AlBN2 in P3m1, +1% biaxial strain in the (0001) plane, other dimensions held
functional: HSE
calculated minimum direct energy gap: 6.344 eV

Mg3MoP4 in Pmn2_1, No. 31, -0.5% uniaxial strain along [100]
functional: LAK
calculated minimum direct energy gap: 1.227 eV

Ba3SrSn2S8 in C2
functional: WC
calculated minimum direct energy gap: 2.418 eV

ZnCN2 (zinc cyanamide) in I-42d, No. 122, -1% uniaxial strain along [110]
functional: HSE
calculated minimum direct energy gap: 5.279 eV
strain energy per atom: 0.241 meV per atom
uniaxial stress (tension positive): -0.597 GPa

BeCu2SnTe4 in I-4, No. 82
functional: rSCAN
calculated minimum direct energy gap: 0.457 eV

FrRb2TaO4 in I-42m, No. 121, on the lattice of FrK2TaO4
functional: HISS
calculated minimum direct energy gap: 5.827 eV

YSc2In3Te6 in C2/m, No. 12
functional: HSE
remark: doubtful: the gap is so narrow that the bands may be crossed or inverted
calculated minimum direct energy gap: 0.611 eV

K2HfCl2I4 in C2/m, No. 12
functional: RS-DDH
calculated minimum direct energy gap: 4.042 eV

HfTiSnO6 in P312, No. 149, at 4.5 GPa
functional: HISS
calculated minimum direct energy gap: 5.037 eV

Cd3Hg2S4Te in Imm2, No. 44
functional: HSE
calculated minimum direct energy gap: 0.734 eV

BaLaZnNbO6 in P1
functional: RS-DDH
calculated minimum direct energy gap: 5.236 eV

BeSnPAs in I2_12_12_1, No. 24
functional: DD-RSH-CAM
calculated minimum direct energy gap: 1.526 eV